Simulation summary

ZnEt2 adsorbed on bare Re(0001) (coverage 0.95 per nm², reacted: split into ZnC2H5 (on Re) and C2H5 (on Re), 1 Zn-C bond opened) was studied in r2SCAN+rVV10, where its nonlocal dispersion contribution to the adsorption energy equals -0.68 eV.

F2 adsorbed on bare AlN(10-10) (coverage 1.08 per nm², reacted: split into 2 × F (on Al), 1 F-F bond opened) was studied in r2SCAN+rVV10, where its nonlocal dispersion contribution to the adsorption energy equals -0.10 eV.

Within r2SCAN+rVV10, HBr on clean RuO<sub>2</sub>(110) (coverage 0.85 per nm², reacted: split into Br (on Ru) and H (on O), 1 Br-H bond opened) (remark: the slab's magnetism is unchecked; the slab's magnetism is probably much exaggerated) is found to have a nonlocal dispersion contribution to the adsorption energy of -0.24 eV.